At the r2SCAN meta-GGA level, Ag2IrF6 (C2/m) shows a site moments (Ir) of 0.49 μB. According to r²SCAN shifted to the HSE06 gap, monoclinic LiTl3Zr2S6 (C2/m, #12) has a refractive index at long wavelengths of 2.88, an electronic permittivity of 8.31, a refractive index at 589 nm of 3.32, a birefringence at long wavelengths of 0.195, a birefringence at 589 nm of 0.385 and an onset of direct absorption at 1 per μm of 2.26 eV.